| Compound | Symmetry | Case | Functional | Result | experimental value |
|---|---|---|---|---|---|
| Cu$_5$Sn | Cmmm, #65 | - | GAM | calculated band gap 0.00 eV | Cu5Sn (phase not stated): band gap = 0 eV (metallic, no gap) |
| CaNi2GeSi | P4/nmm | - | rVV10 | energy of formation -0.54 eV/atom | - |
| Nb5Ni2 | I4/mmm | on the lattice of Nb5Pd2 | WC | density of states within about 0.2 eV of the Fermi level 1.125 states/eV per atom | - |
| Mg2GeSe4 | Fd-3m | - | r2SCAN | longitudinal speed of sound in a polycrystal 4.732 km/s; transverse speed of sound in a polycrystal 2.548 km/s; elastic Debye temperature 297.9 K | - |